DFT results

formula & space group & case & theory & result \\
\hline
Pd2Sc3Zr & P4/mmm & - & DFT (PBEsol) & bulk elastic modulus 99 GPa \\
BiInMgSn & - & (110) thin film, around 7 Å in thickness, indices relative to the ordered structure's axes, outermost In exchanged for Pb & DFT (PBEsol) & mean nearest-neighbour (NN) spacing 3.134 angstrom; distance between the outermost atomic planes 4.922 angstrom; nearest-neighbor distance between a substituted site and the rest of the film 3.154 angstrom \\